First-principles data

HSE06 with r2SCAN's spin-orbit shift predicts that 1L-In2Se3-tet/1L-GaGeTe has a calculated lower sheet's gap of 1.58 eV and a calculated upper sheet's gap of 1.50 eV.